According to GFN1-xTB (tight binding), GeSi6C (P3m1) (+1.5% biaxial strain in the (0001) plane, other dimensions held) (remark: without LO-TO splitting) has a highest zone-center phonon frequency of 508 cm⁻¹. At the PBEsol level, Rb2LuBiS4 (P2/m) (at 4 GPa) (remark: without LO-TO splitting) shows a highest zone-center phonon frequency of 282 cm⁻¹. At the r²SCAN+D3(BJ)-ATM level, CsTiO6Cl (P312) (+2.4% biaxial strain in the (0001) plane) (remark: without LO-TO splitting) shows a highest zone-center phonon frequency of 738 cm⁻¹. At the r2SCAN level, SrMgZnGa2 (I-4m2) (remark: without LO-TO splitting) shows a highest zone-center phonon frequency of 247 cm⁻¹. According to PBEsol, Ni2As (Fm-3m) (remark: without LO-TO splitting) has a highest zone-center phonon frequency of 270 cm⁻¹. According to SevenNet-l3i5 (machine-learned potential), manganese diboride (P63/mmc) (on the lattice of WB2) (remark: without LO-TO splitting) has a highest zone-center phonon frequency of 772 cm⁻¹. According to PET-OMat-S (machine-learned potential), Ta3W5 (Cmmm) (remark: without LO-TO splitting) has a highest zone-center phonon frequency of 200 cm⁻¹. According to r2SCAN, CaPdSb2O6 (R3) (on the lattice of CaPdBi2O6) (remark: without LO-TO splitting) has a highest zone-center phonon frequency of 723 cm⁻¹. At the r2SCAN level, MnP-type tungsten phosphide (Pnma) (-2% biaxial strain in the (010) plane) (remark: without LO-TO splitting) shows a highest zone-center phonon frequency of 448 cm⁻¹. According to r2SCAN, LiCdIrH6 (F-43m) (remark: without LO-TO splitting) has a highest zone-center phonon frequency of 2172 cm⁻¹. According to r2SCAN, MgP2 (Pna21) (remark: without LO-TO splitting) has a highest zone-center phonon frequency of 466 cm⁻¹. According to r2SCAN, AlSnO3 (P-31m) (on the lattice of AlGeO3) (remark: without LO-TO splitting) has a highest zone-center phonon frequency of 878 cm⁻¹.